Task: estimate the r²SCAN+rVV10 result for a wurtzite Al0.67Sc0.33N(0001) thin-film capacitor with its top and bottom Pt(111) electrodes shorted together (8 cation planes thick, ordered alloy with zigzag chains of the rarer cation, fcc Pt strained to fit the film, single domain, with In in place of all the outermost cations at its top interface, polarized away from the top interface, at the interface that the polarization points away from) (remark: not checked against measurements; an interface reacted).
Answer: d(outermost film cations–first electrode plane) 3.07 angstrom, out-of-plane buckling of the electrode's atomic layer adjacent to the film 0.11 angstrom, electrode Bader charge (half nearest the interface) 1.99 e/nm², average Bader charge per N atom in the film's outermost N layer -1.19 e and largest outward offset of the film's N from its terminal cation layer 2.06 angstrom

Q: What does r²SCAN+rVV10 give for a shorted metal-ferroelectric-metal structure of Pca2_1 ZrO2(001) with Au(111) as top and bottom electrodes (8 cation planes thick, fcc Au strained to fit the film, abrupt single-domain model, polarization counted from cubic fluorite, at the interface that the polarization points away from) (remark: not checked against measurements; an electrode reconstructed; the film reconstructed here)?
A: The d(outermost film cations–first electrode plane) is 3.28 angstrom, the out-of-plane buckling of the electrode's atomic layer adjacent to the film is 0.32 angstrom, the electrode Bader charge (half nearest the interface) is 1.79 e/nm², the average Bader charge per O atom in the film's outermost O layer is -1.21 e and the largest outward offset of the film's O from its terminal cation layer is 1.23 angstrom.

Q: What does r²SCAN+rVV10 give for an orthorhombic (Pca2_1) HfO2(001) ferroelectric capacitor with Ti-terminated TiN(111) electrodes at zero bias (8 cation planes thick, rock-salt TiN strained to fit the film, abrupt single-domain model, polarization counted from cubic fluorite, with 1 O removed for each outermost cation at its top interface, polarized away from the top interface, at the interface that the polarization points toward) (remark: not checked against measurements)?
A: The d(outermost film cations–first electrode plane) is 2.60 angstrom, the out-of-plane buckling of the electrode's atomic layer adjacent to the film is 0.24 angstrom, the electrode Bader charge (half nearest the interface) is 4.00 e/nm², the average Bader charge per O atom in the film's outermost O layer is -1.34 e and the largest outward offset of the film's O from its terminal cation layer is 1.39 angstrom.

Q: What does r²SCAN+rVV10 give for the TiN/Al0.67Sc0.33N/TiN stack in short circuit ((0001)-oriented wurtzite film, Ti-terminated (111) electrodes) (8 cation planes thick, ordered alloy with zigzag chains of the rarer cation, rock-salt TiN strained to fit the film, single domain, with Si in place of all the outermost cations at its top interface, polarized toward the top interface, at the interface that the polarization points toward) (remark: not checked against measurements; the electrode is strained by up to 5.6%; the film reconstructed here)?
A: The d(outermost film cations–first electrode plane) is 2.10 angstrom, the out-of-plane buckling of the electrode's atomic layer adjacent to the film is 0.15 angstrom, the electrode Bader charge (half nearest the interface) is 6.36 e/nm², the average Bader charge per N atom in the film's outermost N layer is -2.27 e and the largest outward offset of the film's N from its terminal cation layer is -0.44 angstrom.

Task: estimate the r²SCAN+rVV10 result for a shorted metal-ferroelectric-metal structure of Pca2_1 Hf0.5Zr0.5O2(001) with Mo(110) as top and bottom electrodes (8 cation planes thick, ordered alloy, bcc Mo strained to fit the film, abrupt single-domain model, polarization counted from cubic fluorite, with Nb in place of the metal of the electrode's first plane at its top interface, polarized toward the top interface, at the interface that the polarization points away from) (remark: not checked against measurements).
Answer: d(outermost film cations–first electrode plane) 2.77 angstrom, out-of-plane buckling of the electrode's atomic layer adjacent to the film 0.27 angstrom, electrode Bader charge (half nearest the interface) 2.97 e/nm², average Bader charge per O atom in the film's outermost O layer -1.25 e and largest outward offset of the film's O from its terminal cation layer 1.47 angstrom

Q: What does r²SCAN+rVV10 give for an orthorhombic (Pca2_1) Hf0.5Zr0.5O2(001) ferroelectric capacitor with Ta-terminated TaN(111) electrodes at zero bias (8 cation planes thick, ordered alloy, rock-salt TaN strained to fit the film, abrupt single-domain model, polarization counted from cubic fluorite, with 1/2 F added for each outermost cation at its top interface, polarized away from the top interface, at the interface that the polarization points away from) (remark: not checked against measurements; an electrode reconstructed; the film reconstructed here)?
A: The d(outermost film cations–first electrode plane) is 2.97 angstrom, the out-of-plane buckling of the electrode's atomic layer adjacent to the film is 0.21 angstrom, the electrode Bader charge (half nearest the interface) is 6.06 e/nm², the average Bader charge per F atom in the film's outermost F layer is -0.81 e, the average Bader charge per O atom in the film's outermost O layer is -1.34 e and the largest outward offset of the film's F from its terminal cation layer is 1.44 angstrom.

Task: estimate the r²SCAN+rVV10 result for a short-circuited Pt(111)/Hf0.5Zr0.5O2(111)/Pt(111) capacitor with the film in the ferroelectric Pca2_1 phase (6 cation planes thick, ordered alloy, fcc Pt strained to fit the film, abrupt single-domain model, polarization counted from cubic fluorite, with 1 O removed for each outermost cation at its top interface, polarized toward the top interface, at the interface that the polarization points toward) (remark: not checked against measurements; an electrode reconstructed; the film became polar in the plane at an interface).
Answer: d(outermost film cations–first electrode plane) 2.09 angstrom, out-of-plane buckling of the electrode's atomic layer adjacent to the film 0.79 angstrom and electrode Bader charge (half nearest the interface) -8.66 e/nm²

Task: estimate the r²SCAN+rVV10 result for a shorted Zn0.67Mg0.33O thin-film capacitor (wurtzite structure, (0001) orientation) with WN(0001) electrodes terminated by nitrogen (8 cation planes thick, ordered alloy with zigzag chains of the rarer cation, NiAs-type WN strained to fit the film, abrupt single-domain model, at the interface that the polarization points toward) (remark: not checked against measurements; an electrode reconstructed).
Answer: d(outermost film cations–first electrode plane) 1.93 angstrom, out-of-plane buckling of the electrode's atomic layer adjacent to the film 0.05 angstrom, electrode Bader charge (half nearest the interface) -4.28 e/nm², average Bader charge per O atom in the film's outermost O layer -1.37 e and largest outward offset of the film's O from its terminal cation layer -0.62 angstrom

Task: estimate the r²SCAN+rVV10 result for a shorted capacitor of wurtzite Al0.67Sc0.33N (0001) on Pt(111) and under Nb-ended NbN(111) (8 cation planes thick, ordered alloy with zigzag chains of the rarer cation, fcc Pt and rock-salt NbN strained to fit the film, abrupt single-domain model, polarized toward the top interface, at the interface that the polarization points toward) (remark: not checked against measurements; the top electrode is strained by up to 5.0%).
Answer: d(outermost film cations–first electrode plane) 2.27 angstrom, out-of-plane buckling of the electrode's atomic layer adjacent to the film 0.29 angstrom, electrode Bader charge (half nearest the interface) 1.39 e/nm², average Bader charge per N atom in the film's outermost N layer -2.23 e and largest outward offset of the film's N from its terminal cation layer -0.32 angstrom

Q: What does r²SCAN+rVV10 give for a shorted capacitor of polar (Pca21) Hf0.5Zr0.5O2 (001) between ZrN(110) electrodes (8 cation planes thick, ordered alloy, rock-salt ZrN strained to fit the film, abrupt single-domain model, polarization counted from cubic fluorite, at the interface that the polarization points toward) (remark: not checked against measurements; the electrode is strained by up to 6.4%; an electrode reconstructed; the film reconstructed here)?
A: The d(outermost film cations–first electrode plane) is 1.99 angstrom, the out-of-plane buckling of the electrode's atomic layer adjacent to the film is 0.83 angstrom, the electrode Bader charge (half nearest the interface) is 0.03 e/nm², the average Bader charge per O atom in the film's outermost O layer is -1.37 e and the largest outward offset of the film's O from its terminal cation layer is 0.68 angstrom.

Task: estimate the r²SCAN+rVV10 result for a shorted capacitor of wurtzite ZnO (0001) between W-ended WN(0001) electrodes (8 cation planes thick, NiAs-type WN strained to fit the film, single domain, at the interface that the polarization points away from) (remark: not checked against measurements; an interface reacted; the film reconstructed here).
Answer: d(outermost film cations–first electrode plane) 3.53 angstrom, out-of-plane buckling of the electrode's atomic layer adjacent to the film 0.02 angstrom, electrode Bader charge (half nearest the interface) 10.14 e/nm², average Bader charge per O atom in the film's outermost O layer -1.02 e and largest outward offset of the film's O from its terminal cation layer 2.29 angstrom